DFT results

rev-vdW-DF2 predicts that SiH3SiHSiH3 adsorbed on Si-terminated tetragonal MoSi2(112) precovered with 3.6 (Cp) per nm² (1.65 nm² cell) (remark: the layer rearranges into a higher form than its reference, and a lower one may exist; the search may have missed a lower arrangement of the layer) has a nearest-neighbor distance from adsorbate Si to surface Si of 2.41 Å, a max. Si-H bond length (adsorbate) of 1.52 Å and a longest silicon-silicon bond length in the adsorbate of 2.37 Å.